compound  space group  system  functional  ionization energy [eV]
CaPdF₄  I4/mcm, No. 140  (100) surface, terminated by 2 F, with CaPd beneath, from the bulk band edges  HSE  8.11
BaIrSbO₆  P312, No. 149  (10-10) surface, BaO₂-terminated, with Ir beneath, from the bulk band edges  HSE  4.46
double perovskite Sr₂CaTeO₆  -  (001) surface, O-terminated, with 2 Sr beneath, from the bulk band edges  r²SCAN  4.89
gadolinium aluminate  Imma, No. 74  (121) surface, terminated by 2 O, with O beneath, from the bulk band edges  HSE  7.82
CuSnIrS₄  Imma, No. 74  (101) surface, Cu-terminated, with 2 S beneath, from the bulk band edges  r²SCAN  6.05
Ca₂Ge₇O₁₆  P-4b2, No. 117  (201) surface, O-terminated, with GeO, O, O and GeO beneath, from the bulk band edges  HSE  8.34
ordered Mg₀.₅Cd₀.₅SiAs₂  I-4, No. 82  (001) surface, terminated by half a layer of As, with CdSi beneath, from the bulk band edges  HSE  5.70
LaCoSeO₆  P312, No. 149  (10-10) surface, LaO₂-terminated, with Se beneath, from the bulk band edges  r2SCAN+U  4.49